Compound	System	Method	Remark	Result
bare TiN(100)	reaction BuNH2 → C4H10N* + H* (by N-H scission, with the H going to the surface's N; BuNH2 = butylamine), 1.16 nm² cell, gas at 10 Pa	transition-state theory on rev-vdW-DF2//r²SCAN+rVV10	this method missed its lab check on sticking probabilities; the product can fall back, so it assumes a further step that takes 1 s	log10 of the net rate per site in s⁻¹ at 150 °C, for this reaction in the absence of competing ones -11.7; log10 of the net rate per site in s⁻¹ at 250 °C, for this reaction in the absence of competing ones -12.0; log10 of the net rate per site in s⁻¹ at 350 °C, for this reaction in the absence of competing ones -12.3; log10 of the net rate per site in s⁻¹ at 450 °C, for this reaction in the absence of competing ones -12.4
bare Co(0001)	reaction aniline → NHPh* + H* (by N-H scission), 0.84 nm² cell, gas at 10 Pa	transition-state theory on optB88-vdW//r²SCAN+rVV10	r2SCAN+rVV10 missed its lab check on sticking probabilities; assumes that the H is carried off	log10 of the net rate per site in s⁻¹ at 150 °C, for this reaction in the absence of competing ones 4.3; log10 of the net rate per site in s⁻¹ at 250 °C, for this reaction in the absence of competing ones 4.4; log10 of the net rate per site in s⁻¹ at 350 °C, for this reaction in the absence of competing ones 4.3; log10 of the net rate per site in s⁻¹ at 450 °C, for this reaction in the absence of competing ones 4.3
amorphous HfO2 with 6.7 OH per nm²	reaction FC6H4NH2 → FC6H4NH2* (which only swaps a proton with the surface), 1.19 nm² cell, gas at 10 Pa	transition-state theory on ωB97M-V//r²SCAN+rVV10	r2SCAN+rVV10 missed its lab check on sticking probabilities; a lower path may exist; one patch of a glass that a learned potential made; other bonds change too; the product can fall back, so it assumes a further step that takes 1 s; the saddle may be that of another motion; the step only swaps a proton, and leaves the molecule whole	log10 of the net rate per site in s⁻¹ at 150 °C, for this reaction in the absence of competing ones -1.2; log10 of the net rate per site in s⁻¹ at 250 °C, for this reaction in the absence of competing ones -0.7; log10 of the net rate per site in s⁻¹ at 350 °C, for this reaction in the absence of competing ones -2.8; log10 of the net rate per site in s⁻¹ at 450 °C, for this reaction in the absence of competing ones -4.3
dried a-SiO2 with strained, exposed Si sites and 1.4 free OH/nm²	reaction [C4H9S]* + MoO2Cl2 → Cl* + [C4H9S]MoO2Cl at a full inhibitor layer of butanethiol (bound by BuSH → C4H9S* + H*; 0.7 per nm²), 1.45 nm² supercell, gas pressure 10 Pa	transition-state theory on HSE06-D3(BJ)//r²SCAN+rVV10	not checked against measurements; one patch of a glass that a learned potential made; the slab has a lower form; with estimated vibrations	log10 of the net rate per site in s⁻¹ at 250 °C, for this reaction in the absence of competing ones -3.6; log10 of the net rate per site in s⁻¹ at 400 °C, for this reaction in the absence of competing ones -3.0; log10 of the net rate per site in s⁻¹ at 550 °C, for this reaction in the absence of competing ones -2.6
bare molybdenum(110)	reaction MoCl5 → MoCl4* + Cl* at a full inhibitor layer of imidazole (bound by imidazole → C3H3N2* + ½ H2; 5.9 per nm²), less one molecule per cell,, 1.54 nm² supercell, gas pressure 10 Pa	transition-state theory on r²SCAN+rVV10	not checked against measurements; each molecule is taken to wait as the bound ion; the adsorbed precursor is ionized, so this holds only at about one per cell; the product can fall back, so it assumes a further step that takes 1 s; with estimated vibrations	log10 of the net rate per site in s⁻¹ at 250 °C, for this reaction in the absence of competing ones -3.3; log10 of the net rate per site in s⁻¹ at 400 °C, for this reaction in the absence of competing ones -2.8; log10 of the net rate per site in s⁻¹ at 550 °C, for this reaction in the absence of competing ones -2.5
Cu2O(100) surface bearing 5.6 bridging OH groups per nm², representing the native oxide of copper	reaction Ru(tmm)(CO)3 → Ru(tmm)(CO)2* + CO (Ru(tmm)(CO)3 = tricarbonyl(trimethylenemethane)ruthenium) at a full inhibitor layer of acetic acid (bound by AcOH + OH* → C2H3O2* + H2O; 5.6 per nm²), less one molecule per cell,, 1.43 nm² supercell, gas pressure 10 Pa	transition-state theory on rev-vdW-DF2//r²SCAN+rVV10	not checked against measurements; with estimated vibrations	log10 of the net rate per site in s⁻¹ at 150 °C, for this reaction in the absence of competing ones -26.2; log10 of the net rate per site in s⁻¹ at 250 °C, for this reaction in the absence of competing ones -21.4; log10 of the net rate per site in s⁻¹ at 350 °C, for this reaction in the absence of competing ones -18.2
hydroxylated monoclinic ZrO2(-111), with 4.5 bridging OH per nm²	reaction O-H* + RuCpEt(CO)2 → O-RuEt(CO)2* + CpH (RuCpEt(CO)2 = dicarbonyl(cyclopentadienyl)(ethyl)ruthenium), 1.33 nm² cell, gas at 10 Pa	transition-state theory on ωB97M-V//r²SCAN+rVV10	r2SCAN+rVV10 missed its lab check on sticking probabilities	log10 of the net rate per site in s⁻¹ at 150 °C, for this reaction in the absence of competing ones -14.9; log10 of the net rate per site in s⁻¹ at 250 °C, for this reaction in the absence of competing ones -11.3; log10 of the net rate per site in s⁻¹ at 350 °C, for this reaction in the absence of competing ones -9.0; log10 of the net rate per site in s⁻¹ at 450 °C, for this reaction in the absence of competing ones -7.3
amorphous Si3N4 with 4.3 × 10¹⁴ F/cm² and 4.3 × 10¹⁴ NH/cm²	reaction N-H* + Ru(tmm)(CO)3 → N-Ru(CO)3(tmm·H)* (Ru(tmm)(CO)3 = tricarbonyl(trimethylenemethane)ruthenium), 1.16 nm² supercell, gas pressure 10 Pa	transition-state theory on r²SCAN+rVV10	this method missed its lab check on sticking probabilities; its edge-sharing tetrahedra may be unusually reactive; one patch of a glass that a learned potential made; the product can fall back, so it assumes a further step that takes 1 s; the saddle may be that of another motion; the slab has a lower form	log10 of the net rate per site in s⁻¹ at 150 °C, for this reaction in the absence of competing ones -10.7; log10 of the net rate per site in s⁻¹ at 250 °C, for this reaction in the absence of competing ones -10.9; log10 of the net rate per site in s⁻¹ at 350 °C, for this reaction in the absence of competing ones -11.3; log10 of the net rate per site in s⁻¹ at 450 °C, for this reaction in the absence of competing ones -11.6
amorphous TiO2 with 4.1 OH per nm²	reaction O-H* + Ti(NMe2)4 → O-Ti(NMe2)3* + HNMe2 (Ti(NMe2)4 = tetrakis(dimethylamido)titanium), 1.46 nm² cell, gas at 10 Pa	transition-state theory on ωB97M-V//r²SCAN+rVV10	r2SCAN+rVV10 missed its lab check on sticking probabilities; an upper limit; no saddle was found; one patch of a glass that a learned potential made	log10 of the net rate per site in s⁻¹ at 150 °C, for this reaction in the absence of competing ones 4.2; log10 of the net rate per site in s⁻¹ at 250 °C, for this reaction in the absence of competing ones 4.2; log10 of the net rate per site in s⁻¹ at 350 °C, for this reaction in the absence of competing ones 4.1; log10 of the net rate per site in s⁻¹ at 450 °C, for this reaction in the absence of competing ones 4.1
amorphous Al2O3 with 7.2 OH/nm²	reaction O-H* + MoO2Cl2 → O-MoO2Cl* + HCl at a full inhibitor layer of benzenethiol (bound by PhSH + OH* → C6H5S* + H2O; 2.7 per nm²), less one molecule per cell,, 1.11 nm² supercell, gas pressure 10 Pa	transition-state theory on r²SCAN+rVV10	not checked against measurements; one patch of a glass that a learned potential made; the slab has a lower form; with estimated vibrations	log10 of the net rate per site in s⁻¹ at 250 °C, for this reaction in the absence of competing ones -0.4; log10 of the net rate per site in s⁻¹ at 400 °C, for this reaction in the absence of competing ones -0.4; log10 of the net rate per site in s⁻¹ at 550 °C, for this reaction in the absence of competing ones -0.3
amorphous Ta2O5 with 4.7 OH/nm²	reaction O-[C5H13O2Si]* + Hf(NMe2)4 → O-Hf(NMe2)3* + [C5H13O2Si]NMe2 (Hf(NMe2)4 = tetrakis(dimethylamido)hafnium) at a full inhibitor layer of trimethoxy(propyl)silane (bound by Si(nPr)(OMe)3 + H* → SiC5H13O2* + CH4O; 1.6 per nm²), less one molecule per cell,, 1.27 nm² supercell, gas pressure 10 Pa	transition-state theory on HSE06-D3(BJ)//r²SCAN+rVV10	not checked against measurements; from a constrained structure, not a true saddle; one patch of a glass that a learned potential made; other bonds change too; the slab has a lower form; with estimated vibrations	log10 of the net rate per site in s⁻¹ at 150 °C, for this reaction in the absence of competing ones -15.8; log10 of the net rate per site in s⁻¹ at 250 °C, for this reaction in the absence of competing ones -14.1; log10 of the net rate per site in s⁻¹ at 350 °C, for this reaction in the absence of competing ones -12.9
bare ruthenium(0001)	reaction benzotriazole → C6H4N3* + H* (by C-H scission), 1.01 nm² supercell, gas pressure 10 Pa	transition-state theory on rev-vdW-DF2//r²SCAN+rVV10	this method missed its lab check on sticking probabilities; assumes that the H is carried off; with estimated vibrations	log10 of the net rate per site in s⁻¹ at 150 °C, for this reaction in the absence of competing ones 3.2; log10 of the net rate per site in s⁻¹ at 250 °C, for this reaction in the absence of competing ones 4.3; log10 of the net rate per site in s⁻¹ at 350 °C, for this reaction in the absence of competing ones 4.3; log10 of the net rate per site in s⁻¹ at 450 °C, for this reaction in the absence of competing ones 4.3
bare tungsten(110)	reaction Hf(NMe2)4 → Hf(NMe2)3* + NMe2* (Hf(NMe2)4 = tetrakis(dimethylamido)hafnium) at a full inhibitor layer of pyridine (bound by pyridine → C5H4N* + ½ H2; 4.7 per nm²), less one molecule per cell,, 1.48 nm² supercell, gas pressure 10 Pa	transition-state theory on optB88-vdW//r²SCAN+rVV10	not checked against measurements; the inhibitors move aside, over an unknown barrier; the product can fall back, so it assumes a further step that takes 1 s; with estimated vibrations	log10 of the net rate per site in s⁻¹ at 150 °C, for this reaction in the absence of competing ones -30.7; log10 of the net rate per site in s⁻¹ at 250 °C, for this reaction in the absence of competing ones -26.2; log10 of the net rate per site in s⁻¹ at 350 °C, for this reaction in the absence of competing ones -24.1
native oxide of molybdenum, modeled as amorphous MoO3 with 4.1 OH per nm²	reaction O-H* + HfCl4 → O-HfCl3* + HCl at a full inhibitor layer of butylphosphonic acid (bound by BuPO3H2 + OH* → PC4H10O3* + H2O; 3.4 per nm²), less one molecule per cell,, 1.46 nm² supercell, gas pressure 10 Pa	transition-state theory on HSE06-D3(BJ)//r²SCAN+rVV10	not checked against measurements; a structure isn't fully relaxed; from a constrained structure, not a true saddle; one patch of a glass that a learned potential made; the reference layer relaxed to a lower form; with estimated vibrations	log10 of the net rate per site in s⁻¹ at 150 °C, for this reaction in the absence of competing ones 4.1; log10 of the net rate per site in s⁻¹ at 250 °C, for this reaction in the absence of competing ones 4.1; log10 of the net rate per site in s⁻¹ at 350 °C, for this reaction in the absence of competing ones 3.8
bare Cu(111)	reaction BuCCH → C6H9* + H* (by C-H scission; BuCCH = 1-hexyne), 0.88 nm² cell, gas at 10 Pa	transition-state theory on rev-vdW-DF2//r²SCAN+rVV10	this method missed its lab check on sticking probabilities; assumes that the H is carried off	log10 of the net rate per site in s⁻¹ at 150 °C, for this reaction in the absence of competing ones -3.1; log10 of the net rate per site in s⁻¹ at 250 °C, for this reaction in the absence of competing ones -0.1; log10 of the net rate per site in s⁻¹ at 350 °C, for this reaction in the absence of competing ones 0.1; log10 of the net rate per site in s⁻¹ at 450 °C, for this reaction in the absence of competing ones 0.1
amorphous WO3 with 4.1 OH per nm² (a model of tungsten's native oxide)	reaction Mo(C6H6)2 → C12H11Mo* + H* (by C-H scission), 1.46 nm² cell, gas at 10 Pa	transition-state theory on r²SCAN+rVV10	this method missed its lab check on sticking probabilities; a higher saddle may lie on the way; a lower path may exist; a structure isn't fully relaxed; an electron probably moves on adsorption; may be too low, as electrons probably enter the slab's coarsely sampled conduction band; one patch of a glass that a learned potential made; the adsorbed molecule is an ion; the path was followed in a higher electronic state; the product can fall back, so it assumes a further step that takes 1 s; with estimated vibrations	log10 of the net rate per site in s⁻¹ at 150 °C, for this reaction in the absence of competing ones -13.9; log10 of the net rate per site in s⁻¹ at 250 °C, for this reaction in the absence of competing ones -11.5; log10 of the net rate per site in s⁻¹ at 350 °C, for this reaction in the absence of competing ones -11.2; log10 of the net rate per site in s⁻¹ at 450 °C, for this reaction in the absence of competing ones -11.5